First-principles data

With r²SCAN, we obtain for Nb₅Al₂C₃ (space group R3̄m) a phonon energy at 50% accumulation of the 77 K electrical resistivity of 21 meV.
Calculations on Hf₂PdSb₃ (space group P4̄m2) with PBEsol + SOC yield a phonon energy at 50% accumulation of the 77 K electrical resistivity of 10 meV.
Calculations on YPd₅Al₂ (space group I4/mmm) with r²SCAN yield a phonon energy at 50% accumulation of the 77 K electrical resistivity of 14 meV.
With PBEsol + SOC, we obtain for TiNiIr (space group P6₃/mmc) a phonon energy at 50% accumulation of the 77 K electrical resistivity of 17 meV.
Calculations on TaV4W (space group F-43m) with r²SCAN yield a phonon energy at 50% accumulation of the 77 K electrical resistivity of 16 meV.
With PBEsol + SOC, we obtain for Mg₂IrAg₂ (space group I4/mmm) a phonon energy at 50% accumulation of the 77 K electrical resistivity of 8.0 meV.
With r²SCAN, we obtain for SmB₂C₂ (space group P4/mbm) a phonon energy at 50% accumulation of the 77 K electrical resistivity of 15 meV.
With r²SCAN, we obtain for CaPdIn₂ (space group Cmcm) a phonon energy at 50% accumulation of the 77 K electrical resistivity of 10 meV.
With PBEsol + SOC, we obtain for YScPt2Ga2 (space group P-3m1) a phonon energy at 50% accumulation of the 77 K electrical resistivity of 5.4 meV.
With r²SCAN, we obtain for Pd5SnSi (space group P4/mmm) a phonon energy at 50% accumulation of the 77 K electrical resistivity of 10 meV.
Calculations on Y₆In₃O₂ (space group I4/mmm) with r²SCAN yield a phonon energy at 50% accumulation of the 77 K electrical resistivity of 11 meV.
Calculations on Y₂PdPt₃Al₂ (space group P3m1) with r²SCAN yield a phonon energy at 50% accumulation of the 77 K electrical resistivity of 10 meV.